First-principles data

Crystal  Symmetry  Case  Functional  Indium-115 quadrupole coupling constant eQV_zz/h [MHz]  Local spin population from Voronoi analysis [electrons]
bixbyite indium oxide  No. 206  Zn_In–Zr_In center, charge +1, spin 1/2, on the In site with 6 O at a mean 2.19 Å and the In site with 6 O at a mean 2.19 Å, about C1 symmetry, nucleus: In with 6 O at 2.12 to 2.26 Å, 2.26 Å from the atom with the most spin  PBEsol on HSE06 geometries  141  -0.005